First-principles data

- B2 nickel monoaluminide, uniaxial strain ∥ [111]: -2%: DFT (PBE) DOS near EF (about ±0.2 eV) 0.418 states/eV per atom, average electron speed at the Fermi level 7.012 10⁵ m/s, E_strained − E_unstrained 4.784 meV atom⁻¹, uniaxial stress (tension positive) -6.348 GPa
- bismuth chromite (space group P4mm), at a pressure of 6 GPa: DFT (r2SCAN) (remark: doubtful) DOS near EF (about ±0.2 eV) 0.015 states/eV per atom
- NbHfSr₂O₆ (space group I4/m), (100) biaxial strain, ε∥ = -2.25%, ε⊥ = 0: DFT (PBE) DOS near EF (about ±0.2 eV) 0.234 states/eV per atom
- beta1-trinickel silicide, +2.4% equibiaxial strain in (111): DFT (PBEsol) (remark: doubtful) DOS near EF (about ±0.2 eV) 0.468 states/eV per atom
- PdCo₃ (space group C2/m), without spin polarization: DFT (PBEsol) DOS near EF (about ±0.2 eV) 2.453 states/eV per atom, average electron speed at the Fermi level 1.991 10⁵ m/s, energy relative to the ferromagnetically initialized state 248.7 meV per Co atom
- ZrWC₂ (space group R-3m): DFT (PBEsol) DOS near EF (about ±0.2 eV) 0.283 states/eV per atom, average electron speed at the Fermi level 6.063 10⁵ m/s
- Co₃Rh (space group Cmmm): DFT (PBEsol) DOS near EF (about ±0.2 eV) 1.328 states/eV per atom, average electron speed at the Fermi level 2.823 10⁵ m/s, spin polarization P close to the Fermi level -56.58 %, highest spin magnetic moment among all atomic sites 1.908 Bohr magnetons
- Ni₄SmNaSi₂ (space group P-6m2): DFT (PBEsol) DOS near EF (about ±0.2 eV) 1.783 states/eV per atom, spin polarization P close to the Fermi level 66.21 %, highest spin magnetic moment among all atomic sites 5.386 Bohr magnetons
- CuAu I: MS2 DOS near EF (about ±0.2 eV) 0.315 states/eV per atom
- GaBAs₂ (space group P3m1): WC DOS near EF (about ±0.2 eV) 0.048 states/eV per atom
- TiRuSr₂O₆ (space group P4/mmm), at a pressure of 8 GPa: DFT (r2SCAN) DOS near EF (about ±0.2 eV) 0.126 states/eV per atom
- Mo₃VP₄ (space group Pmm2), uniaxial ε_[001] = +3%, ε⊥ = 0: DFT-LDA DOS near EF (about ±0.2 eV) 0.585 states/eV per atom
- theta-CuAl₂, at a pressure of 6 GPa: DFT (PBEsol) DOS near EF (about ±0.2 eV) 0.325 states/eV per atom, directionally averaged bare plasma frequency 8.760 eV, basal-plane Drude plasma energy ħω_p 8.577 eV, c-axis Drude plasma frequency 9.115 eV, (ρλ)_avg over directions 7.529 10⁻¹⁶ Ω m², bulk resistivity × MFP, basal plane 8.029 10⁻¹⁶ Ω m²
- Zr2CN (space group R-3m), +1.5% biaxial strain in the (0001) plane, other dimensions held: DFT (PBE) DOS near EF (about ±0.2 eV) 0.263 states/eV per atom, average electron speed at the Fermi level 7.885 10⁵ m/s, E_strained − E_unstrained 9.721 meV atom⁻¹, direction-averaged in-plane stress σip (positive for tension) 8.133 GPa
- MnBi (space group P63/mmc): DFT-LDA DOS near EF (about ±0.2 eV) 0.536 states/eV per atom, average electron speed at the Fermi level 5.319 10⁵ m/s, spin polarization P close to the Fermi level -0.41 %, highest spin magnetic moment among all atomic sites 3.149 Bohr magnetons [experiment: ordered moment 3.8 μB (powder, for Mn, 293 K, form factor extrapolated to H = 0, neutron diffraction)]
- MnCaAsBr (space group Pmm2): DFT (PBEsol) (remark: not the ground state) DOS near EF (about ±0.2 eV) 0.227 states/eV per atom, average electron speed at the Fermi level 2.951 10⁵ m/s, spin polarization P close to the Fermi level -26.98 %, highest spin magnetic moment among all atomic sites 4.256 Bohr magnetons
- Th2Ag (space group I4/mcm): optB88-vdW DOS near EF (about ±0.2 eV) 1.331 states/eV per atom
- SnVSSe₃ (space group Pm), lattice parameters set to VPtSSe₃ values: DFT (PBE) DOS near EF (about ±0.2 eV) 0.560 states/eV per atom, spin polarization P close to the Fermi level 59.61 %, highest spin magnetic moment among all atomic sites 1.222 Bohr magnetons
- TiZr₃N₄ (space group R-3m), -1% equibiaxial strain in (0001): DFT (PBEsol) DOS near EF (about ±0.2 eV) 0.323 states/eV per atom, E_strained − E_unstrained 3.242 meV atom⁻¹, direction-averaged in-plane stress σip (positive for tension) -4.798 GPa
- ZnNi₄Zr (space group F-43m), uniaxial ε_[001] = +1.6%, ε⊥ = 0: PW91 DOS near EF (about ±0.2 eV) 0.623 states/eV per atom
- MoSiC₂ (space group P6₃mc), -2% equibiaxial strain in (0001): DFT (PBE) DOS near EF (about ±0.2 eV) 0.414 states/eV per atom, E_strained − E_unstrained 14.07 meV atom⁻¹, direction-averaged in-plane stress σip (positive for tension) -9.547 GPa
- GaFe₃P (space group Pm-3m): DFT (PBEsol) (remark: doubtful) DOS near EF (about ±0.2 eV) 0.666 states/eV per atom
- Zr₃HfC₄ (space group P4/mmm): DFT (r2SCAN) DOS near EF (about ±0.2 eV) 0.124 states/eV per atom
- Ta₃Sb₂ (space group R-3m): r2SCAN+rVV10 DOS near EF (about ±0.2 eV) 0.543 states/eV per atom